{"formula": "Si(100)(2×1) with 0.5 ML OH and 0.5 ML H paired on each dimer, with OH confined to one side of the row", "case": "C atom (in CO2; bonded to 2 O, and to Si of the surface) of reacted CO2 (inserted into a surface Si-Si bond), adsorption density 0.85 nm⁻²", "xc": "r2SCAN+rVV10", "remark": "other products may be lower", "shortest C-O bond distance [Å]": 1.21, "d_max(C–O) [Å]": 1.36, "C(adsorbate)-Si(surface) bond distance [Å]": 1.93, "height above the topmost non-hydrogen atom of the adsorbate-free surface [Å]": -0.3}
{"formula": "clean (001) face of HfO2 in the monoclinic phase", "case": "C atom (bonded to 2 O and C, and to O of the surface) of intact adsorbed acetic acid, adsorption density 0.95 nm⁻²", "xc": "r2SCAN+rVV10", "remark": "the surface is metastable, as it has a lower form; at best metastable, as a reacted form is lower; a bond of the surface opens", "shortest C-O bond distance [Å]": 1.35, "d_max(C–O) [Å]": 1.49, "bond distance R(C–C) [Å]": 1.50, "C(adsorbate)-O(surface) bond distance [Å]": 1.41, "height above the topmost non-hydrogen atom of the adsorbate-free surface [Å]": 0.9}
{"formula": "pristine copper (111) substrate", "case": "C atom (bonded to 2 O and C) of intact adsorbed acetic acid, adsorption density 1.14 nm⁻²", "xc": "r2SCAN+rVV10", "shortest C-O bond distance [Å]": 1.23, "d_max(C–O) [Å]": 1.32, "bond distance R(C–C) [Å]": 1.49, "height above the topmost non-hydrogen atom of the adsorbate-free surface [Å]": 3.1}